With rVV10, we obtain for AlBP₂ [Amm2, #38] a cell volume per atom of 21 Å^3/atom.
Calculations on ordered Si₀.₅Ge₀.₅ [P1, #1] (pressurized to 2.5 GPa) with Tersoff (force field) (remark: doubtful: it relaxed to a cell whose proportions differ from the given one's by over 8%) yield a cell volume per atom of 19 Å^3/atom.
With GFN1-xTB (tight binding), we obtain for ordered In₀.₄Ga₀.₆P₀.₈As₀.₂ [Imm2, #44] (+1.6% isotropic strain within the (010) plane) a cell volume per atom of 24 Å^3/atom.
Calculations on ZrPt₃Si₄ [Pm, #6] with PBEsol yield a cell volume per atom of 16 Å^3/atom.